Calculated properties

Crystal	System	measured	Method	Computed smallest direct gap [eV]
β-gallium nitride	under uniaxial strain of -3% in the [111] direction	unstrained GaN (β, F-43m): band gap = 3.23 eV (300 K, direct)	MS-B86bl	1.677